Computed values

When bismuth niobate [I4₁/amd] is calculated with PBEsol, the electron effective mass m* is 0.48 m_0.
We ran rVV10 on Ir₄SO₃Cl₄ [P3m1] and found that its electron effective mass m* is 0.73 m_0.
We ran PBEsol on BeZn4Se3Te2 [Imm2] and found that its electron effective mass m* is 0.12 m_0.
When Al₅In₂As₅Sb₂ [R3m] is calculated with PBEsol, the electron effective mass m* is 0.06 m_0.
When MgIn2S4 [I-42m] is calculated with TASK, the electron effective mass m* is 0.29 m_0.
We ran r2SCAN+D3(BJ) on GaAlIn₂S₄ [Cm] and found that its electron effective mass m* is 0.29 m_0.
We ran mBEEF on PtNiGeO₆ [Cm] and found that its electron effective mass m* is 1.96 m_0.
When Ga₅Sb₃Se₃ [Pmm2] is calculated with r2SCAN+SOC (remark: doubtful), the electron effective mass m* is 0.20 m_0.
When CdSrSbH [P3m1] is calculated with PBEsol, the electron effective mass m* is 0.24 m_0.
We ran r2SCAN on ordered Hg₀.₁₂₅Zn₀.₈₇₅Te [P3m1] and found that its electron effective mass m* is 0.10 m_0.
When HgMnMg₂Te₄ [P3m1] is calculated with TASK (remark: not the ground state), the electron effective mass m* is 0.18 m_0.
We ran HSE06 on InScAl2Sb4 [I-4] and found that its electron effective mass m* is 0.35 m_0.